First-principles data

| crystal | symmetry | method | result |
|---|---|---|---|
| trigonal Al1 In2 N3 | P-3m1 | DFT (PBEsol) | lattice constant a 3.148 Å; lattice constant c 7.798 Å; density 7.411 g/cm³; mean distance to the nearest neighbour 2.201 Å; shortest distance from N to its first shell of neighbours 2.122 Å; longest distance from N to its first shell of neighbours 2.310 Å |
| tetragonal As3 B1 Ga2 | I-4m2 | DFT (PBEsol) | lattice constant a 3.774 Å; lattice constant c 16.54 Å; density 5.287 g/cm³; mean distance to the nearest neighbour 2.301 Å |